Computed values

HSE06 run on BaSnS3 (C2/m) finished: formation energy = -1.20 eV/atom
PBEsol run on AgF5K, slab model of the (100) surface, about 13 Å thick (on the ordered crystal's own axes) finished: work function = 8.63 eV
HSE03+SOC run on (1 0 0) CHf2N surface (P4/nmm), 4.8 Å film (remark: doubtful: it includes the strain energy of another functional's geometry) finished: surface energy = 3.67 J/m2
SevenNet-l3i5 (machine-learned potential) run on CuOSeY (P4/nmm), Pd_Cu, 1 in 8 finished: substitution energy = 0.30 eV
HSE06 run on Cd3N6Ta2Zn (C2/m) (remark: doubtful: it includes the strain energy of another functional's geometry) finished: formation energy = -0.20 eV/atom
PBEsol run on HgZnS2 (R3m), (11-20) surface, 7.9 Å film finished: theoretical band gap = 1.40 eV
HISS run on (1 0 0) AsAuSn surface (C2), 6.7 Å film finished: work function = 4.57 eV
optB86b-vdW run on (1 1 0) Nb4Ti surface (C2/m), 13.0 Å film finished: density of states within about 0.2 eV of the Fermi level = 1.541 states/eV per atom
r2SCAN run on AuIn5Pd6 (Immm) finished: volume = 17.3 Å³/atom
HISS run on (0 0 1) GaLa2N3 surface (C2/c), 17.8 Å film (remark: doubtful: it includes the strain energy of another functional's geometry) finished: surface energy = 1.43 J/m2
HSE06 run on Ga3Rh2Sr2 (C2/m), Ni_Rh, 1 in 8 finished: substitution energy = 1.01 eV
PBEsol run on Co2Nb8RhSb4 (I-42m), V_Co^0, 30-atom cell, from the pure elements finished: formation energy = 2.58 eV
r2SCAN+rVV10 run on Fe2Pd5Pt5 (C2/m), Au_Pt (next to 2 Fe, 7 Pd and 3 Pt), 1 in 15 finished: density of states within about 0.4 eV of the Fermi level = 0.767 states/eV per atom, spin polarisation near the Fermi level = -19.27 %, net spin moment of the cell = 30.15 μB, largest spin moment on one atom = 3.568 μB
SCAN0 run on As2Rh2SeTe (P21) finished: theoretical band gap = 1.88 eV
PET-OMat-S+D3(BJ) (machine-learned potential) run on HS2Sb (P-1), V_S^0 (next to 1 Sb), 32-atom cell, from the pure elements finished: formation energy = 1.51 eV
r2SCAN+D3(BJ)-ATM run on Mg4Pd3Au (R-3m) finished: theoretical band gap = 0.00 eV
PBEsol+SOC run on CrRuIrGa (F-43m) (remark: not the ground state) finished: net magnetic moment = 0.51 μB/atom
HSE06 run on Au4HfMn (P4/mmm) finished: net magnetic moment = 0.71 μB/atom
LDA run on Si2CGe (C2/m) (remark: doubtful: it includes the strain energy of another functional's geometry) finished: formation energy = 0.40 eV/atom
r2SCAN+D3(BJ)-ATM run on YZnPS (R-3m), sheet, 2 layers finished: theoretical band gap = 1.41 eV
rev-vdW-DF2 run on Al3IrNiRh (P3m1), Hg_Al (next to 3 Ir, 2 Ni and 3 Rh), 1 in 18 (remark: doubtful: it includes the strain energy of another functional's geometry) finished: substitution energy = 2.98 eV
SOGGA11-X run on Cd2Zn3HgS3Se3 (Cm) (remark: doubtful: it includes the strain energy of another functional's geometry) finished: energy of mixing from Cd2Hg4S3Se3 and Cd2Zn4S3Se3 in the Cm structure = 4.179 meV/atom
r2SCAN run on Rh3ScY2 (P4/mmm) finished: lattice constant a = 3.323 Å, lattice constant c = 10.22 Å
SevenNet-l3i5 (machine-learned potential) run on (0 0 1) alpha-CrO4Sr2 surface, 12.6 Å film finished: surface energy = 0.54 J/m2
MS-B86bl run on Pd2Y3 (P4/mbm), Pd_Y^0 (4-fold site), 30-atom cell, Pd-rich (remark: doubtful: it includes the strain energy of another functional's geometry) finished: formation energy = -2.10 eV
r2SCAN run on AgScSe2 (P212121) finished: formation energy = -1.27 eV/atom
r2SCAN run on Ba2SnBi2 (P4/mbm) (remark: doubtful) finished: density of states within about 0.2 eV of the Fermi level = 0.454 states/eV per atom
HSE06 run on (1 0 0) GaMnPd2 surface (I4/mmm), 5.9 Å film finished: work function = 4.20 eV
WC run on Ge11Si4Sn (P1), V_Ge^0 (site 4 of 11), 32-atom cell finished: density of states within about 0.4 eV of the Fermi level = 0.161 states/eV per atom
PET-OMat-S (machine-learned potential) run on As3CdIn2PSn (Cm) finished: formation energy = -0.17 eV/atom
HSE06 run on HfN4TiZr2 (P-6m2), Cr_Ti, 1 in 4 finished: spin polarisation near the Fermi level = -8.61 %, net spin moment of the cell = 3.135 μB, largest spin moment on one atom = 2.449 μB
LDA run on C4Cu4N4SSe3 (R3m) (remark: doubtful: it includes the strain energy of another functional's geometry) finished: formation energy = 0.26 eV/atom